Simulation summary

| Compound | Space group | System | Functional | Result |
|---|---|---|---|---|
| In4GaP3Sb2 | F222, #22 | substitutional bismuth impurity at the antimony site (Bi(Sb)), 1 in every 6 substituted | GGA-PBEsol | ΔE_sub 0.42 eV |
| L12 Ni3Fe | Pm-3m | Pt substituting for Fe, 1 in 8 | AM05 | density of states within about 0.4 eV of the Fermi energy 0.979 states/eV per atom; electron spin polarization in an energy window around E_F -57.46 %; total magnetic moment per cell 35.02 Bohr magnetons; largest on-site spin moment 2.898 Bohr magnetons |